NbTiSi4 [F222] by optB88-vdW (remark: doubtful: it includes the strain energy of another functional's geometry) -> energy of formation -0.43 eV per atom
TaSbO [C2/m] by DFT-PBEsol -> energy of formation -0.94 eV per atom
tetragonal Cu2Ni [I4/mmm] by DFT-r2SCAN (remark: doubtful: it includes the strain energy of another functional's geometry) -> energy of formation 0.04 eV per atom
rhombohedral GaO3Sc [R3c] by SevenNet-0 (machine-learned potential) -> energy of formation -2.69 eV per atom
MgHgZnTe3 [Imm2] by DFT (LDA) (remark: doubtful: it includes the strain energy of another functional's geometry) -> energy of formation -0.44 eV per atom
tetragonal ordered Ba0.5Ca0.5RuO3 [I-42m] by SCAN (remark: doubtful: it includes the strain energy of another functional's geometry) -> energy of formation -1.99 eV per atom
hexagonal C2HfSi [P6_3mc] by DFT-r2SCAN (remark: doubtful: it includes the strain energy of another functional's geometry) -> energy of formation -0.17 eV per atom
CdHgZnTe3 [Imm2] by AM05 (remark: doubtful: it includes the strain energy of another functional's geometry) -> energy of formation -0.26 eV per atom